First-principles data

Ta6Nb3Ru [P2_1/m, #11]
functional: DFT (r2SCAN)
mass density: 13.91 g/cm³
formation energy ΔEcp relative to the most competing phases: 27 meV/atom
cohesive energy: 7.45 eV atom⁻¹
electronic density of states at the Fermi level N(EF): 1.08 per eV per atom

scheelite ScVO4
functional: PBE0
formation energy per atom: -2.98 eV atom⁻¹

Zr5CoSb3 [P6_3/mcm, #193]
functional: r2SCAN+rVV10
surface energy of the most stable facet and termination: 1.32 J/m2
work function of the most stable termination of the lowest-energy surface: 4.24 eV

Na2ZnSiS4 [I-4, #82]
functional: DFT (r2SCAN)
total magnetic moment per atom: 0.00 μ_B/atom

magnetoplumbite-type SrCo12O19
functional: DFT (r2SCAN)
maximum local magnetic moment: 2.67 μ_B
spontaneous magnetization: 0.00 T
lowest energy among non-FM spin configurations, referenced to FM: -37 meV per magnetic atom

antiperovskite La3AlN [Pm-3m, #221]
functional: a learned potential, at 300 K with vibrations, on a structure that the potential relaxed and DFT didn't
V(300 K) from an ML potential including phonons: 26.36 Å^3/atom

La2Rh4P3 [P-62m, #189]
functional: DFT (r2SCAN)
mass density: 8.28 g/cm³
formation energy ΔEcp relative to the most competing phases: 82 meV/atom
cohesive energy: 5.59 eV atom⁻¹
electronic density of states at the Fermi level N(EF): 0.31 per eV per atom

elpasolite Cs2NaYF6
functional: hybrid DFT (HSE06)
theoretical E_gap: 9.30 eV

Hf2Mn3Ni [R-3m, #166], (20-25) surface
functional: DFT (r2SCAN)
surface formation energy: 2.30 J/m2

Ti4CN2 [Cmcm, #63]
functional: DFT (r2SCAN)
V/N: 10.6 Å^3/atom

Pr2PdZn16 [R3m, #160]
functional: DFT (r2SCAN)
remark: 4f moments left out
total magnetic moment per atom: 0.00 μ_B/atom

BaSn3S4 [Cm]
functional: r2SCAN+rVV10
theoretical E_gap: 1.46 eV